Simulation summary

| formula | symmetry | system | theory | remark | result | lab value |
|---|---|---|---|---|---|---|
| rhombohedral AlInGa2SbAs3 | R3m | 1/1 SL | SevenNet-0+D3(BJ) (machine-learned potential) | - | polycrystalline shear modulus in the Voigt-Reuss-Hill approximation 18.41 GPa; modulus of elasticity (Hill average) 49.61 GPa; elastic constant C11 79.30 GPa; elastic constant C12 39.37 GPa; elastic constant C13 38.68 GPa; elastic constant C33 98.93 GPa | - |
| orthorhombic Sb2STeI2 | Pmn21 | - | PET-MAD-S 1.6+D3(BJ) (machine-learned potential) | - | formation energy per atom -0.45 eV atom⁻¹ | - |
| monoclinic Li2Cu2TiS4 | Cm | 2/2 SL | r²SCAN | - | CBM effective mass 1.46 mₑ | - |
| Zr2CS MAX phase | - | - | rSCAN | - | DOS near EF (about ±0.4 eV) 0.236 states/eV per atom | - |
| SrH2 | Fm-3m | - | GGA-PBEsol | - | formation energy per atom -0.55 eV atom⁻¹ | SrH2 (Pnma): formation enthalpy = -180.5 kJ/mol (298 K) |
| Ga2SeS | - | 2D sheet, two monolayers stacked with a 180° twist, sulfur above selenium | rSCAN | doubtful | CBM depth below vacuum 3.64 eV | - |
| monoclinic FeSeS | P2/m | 1/1 SL | GGA-PBEsol | - | hole effective mass (harmonic mean over directions) 0.688 mₑ; polycrystalline shear modulus in the Voigt-Reuss-Hill approximation 112.9 GPa; modulus of elasticity (Hill average) 270.5 GPa; maximum zone-centre vibrational frequency of the computational cell 415.5 cm⁻¹; Poisson's ratio from the Hill-averaged bulk and shear moduli 0.198; longitudinal wave speed cL in a polycrystal 6.873 km/s | - |
| NbS2 | - | sheet, two layers, parallel, S over a deeper S | PBE+D3(BJ) | - | cell parameter a 3.325 Å; ⟨dNN⟩ 2.468 Å; thickness d from the bottommost to the topmost atom 8.863 Å; interlayer separation d (center to center) 5.753 Å | - |
| monoclinic CoNiGeSi | P21/m | 1/1 SL | SCAN | - | DOS near EF (about ±0.4 eV) 0.372 states/eV per atom | - |
| Bi2Se3 | - | sheet, two layers, parallel, Se over Bi | PET-OMat-S+D3(BJ) (machine-learned potential) | - | bilayer binding energy 0.333 J m-2 | - |
| orthorhombic WVO4 | Pnc2 | - | PET-OMat-S (machine-learned potential) | - | bulk elastic modulus 186 GPa | - |
| orthorhombic SiS2 | - | - | HSE06@PBE | - | theoretical band gap 3.71 eV | - |